First-principles data

Crystal  Symmetry  Theory  Elastic constant (C46) [GPa]
ScNi3P2  C2/m  r2SCAN  0.8